Formula, Case, Method, Remark, Result
CH₃-terminated Si(111) (one CH₃ per surface Si atom), "band of the Si-C stretch of CH3 bonded to Si (9 modes per cell), 1.2 nm² supercell", DFT (PBEsol), -, mean bond length ⟨r⟩ of the stretching bonds 1.907 Å
hydroxylated α-Al₂O₃(0001) with a bridging OH density of 15.3 nm⁻², "band of the O-H stretch of hydrogen-bonded OH bonded to two Al (one mode per cell) at the reacting site after the step O-SiMe3* + Al2Me6 → O-Al2Me5* + SiMe4 (earlier: SiMe3(NMe2) binds at O-H and loses NMe2 as HNMe2), 1.4 nm² supercell", DFT (PBEsol), the product may have lower forms, mean bond length ⟨r⟩ of the stretching bonds 0.985 Å
NH₂-terminated α-cristobalite SiO₂(101) (4.9 NH₂/nm²), "band of the Si-N stretch of NH2 bonded to Si (one mode per cell) at the reacting site before the step N-H* + SiMe3(NMe2) → N-SiMe3* + HNMe2, 1.6 nm² supercell", r2SCAN+rVV10, one of several forms of this termination, mean bond length ⟨r⟩ of the stretching bonds 1.706 Å; Cartesian spring constant between the bonded atoms along the internuclear axis 22.6 eV/Å²
"NH₂/NH-terminated β-Si₃N₄(0001) (6.0 NH₂ nm⁻², 6.0 NH nm⁻²)", "band of the symmetric Ru-C stretch of CH bonded to two C and Ru (mixed with the skeletal bend at Ru bonded to five C and N; one mode per cell) at the reacting site after the step N-H* + Ru(EtCp)(dmpd) → N-Ru(EtCp)* + Hdmpd (dmpd = 2,4-dimethylpentadienyl), 1.5 nm² supercell", DFT (PBEsol), the product may have lower forms, mean bond length ⟨r⟩ of the stretching bonds 2.141 Å
clean Ge(100)-p(2×2) with buckled dimers, "band of the Ge-N stretch of N bonded to two C and Ge (the higher in wavenumber of 2 such; one mode per cell) at the reacting site after the step Hf(NEtMe)4 → Hf(NEtMe)3* + NEtMe*, 1.3 nm² supercell", r2SCAN+rVV10, the product may have lower forms, mean bond length ⟨r⟩ of the stretching bonds 1.875 Å; Cartesian spring constant between the bonded atoms along the internuclear axis 13.9 eV/Å²; relative contribution of the named vibration to the band 38 %
a-InGaZnO₄ (6.9 OH/nm²), "band of the Hf-O stretch of OH bonded to Hf and In (mixed with the bend of OH bonded to Ga and In; one mode per cell) at the reacting site before the step O-H* + O-HfCl3* → (O)2HfCl2* + HCl (earlier: HfCl4 binds at O-H and loses Cl as HCl), 1.2 nm² supercell", rev-vdW-DF2, "one small patch, and a learned potential made the glass", mean bond length ⟨r⟩ of the stretching bonds 2.064 Å
"Ru(0001), with a quarter layer of O in hcp hollows (2×2)", "band of the C-C stretch of CH bonded to two C and Ru (mixed with the bend of CH bonded to two C and Ru; the 2nd highest in wavenumber of 4 such; 2 modes per cell) at the reacting site after the step RuCp2 → Ru(C5H5)* + C5H5*, 1.0 nm² cell", DFT (PBEsol), the product may have lower forms, mean bond length ⟨r⟩ of the stretching bonds 1.455 Å
"hydroxylated monoclinic HfO2(001), with 7.6 bridging OH per nm²", "band of the antisymmetric Hf-O stretch of OH bonded to two Hf (mixed with the symmetric Hf-O stretch of OH bonded to two Hf; Hf-O stretch of OH bonded to two Hf; 2 modes per cell) at the reacting site after the step O-H* + O-HfCl3* → (O)2HfCl2* + HCl (earlier: HfCl4 binds at O-H and loses Cl as HCl; one surface proton had also moved), 1.1 nm² cell", rev-vdW-DF2, the product may have lower forms, mean bond length ⟨r⟩ of the stretching bonds 2.142 Å
bare Mo(110), "band of the antisymmetric Mo-N stretch of N bonded to two C and two Mo (mixed with the skeletal bend at N bonded to two C and two Mo; one mode per cell) at the reacting site before the step NMe2* → NMe* + CH3* (earlier: NMe2 is adsorbed alone), 1.1 nm² cell", DFT (PBEsol), -, mean bond length ⟨r⟩ of the stretching bonds 2.185 Å
AlN(101̄0) surface with each top-layer Al capped by one NH₂ and each top-layer N by one H, "band of the N-H stretch of hydrogen-bonded NH bonded to three Al (one mode per cell) at the reacting site after the step N-H* + N-Hf(NH2)3* → (N)2Hf(NH2)2* + NH3 (earlier: HfCl4 binds at N-H and loses Cl as HCl, then NH3 replaces the grafted group's Cl with NH2, releasing HCl (three times)), 0.9 nm² supercell", rev-vdW-DF2, the product may have lower forms, mean bond length ⟨r⟩ of the stretching bonds 1.047 Å
clean W(110), "band of the Hf-Cl stretch of Cl bonded to Hf (one mode per cell) at the reacting site after the step HfCl4 → HfCl3* + Cl*, 1.1 nm² supercell", r2SCAN+rVV10, the product may have lower forms, mean bond length ⟨r⟩ of the stretching bonds 2.335 Å; Cartesian spring constant between the bonded atoms along the internuclear axis 13.4 eV/Å²